First-principles data

Q: What does r²SCAN+rVV10 give for ML PtS2 contacted by Ti2CCl2?
A: The unrelaxed work of separation is 0.256 J/m², the spacing is 3.367 Å, the work function of the contact is 4.455 eV and the change of vacuum level on adding the sheet is 0.294 eV.

Task: estimate the r²SCAN+rVV10 result for ML WSi2N4 contacted by Pd(111).
Answer: unrelaxed work of separation 0.637 J/m², spacing 2.764 Å, work function of the contact 5.301 eV and change of vacuum level on adding the sheet -1.125 eV

Task: estimate the r²SCAN+rVV10 result for ML GeSe contacted by PtTe2.
Answer: unrelaxed work of separation 0.360 J/m², spacing 3.303 Å, work function of the contact 4.398 eV and change of vacuum level on adding the sheet 0.012 eV

Q: What does r²SCAN+rVV10 give for ML antimonene contacted by Td-MoTe2?
A: The unrelaxed work of separation is 0.227 J/m², the spacing is 3.529 Å, the work function of the contact is 4.805 eV and the change of vacuum level on adding the sheet is -0.040 eV.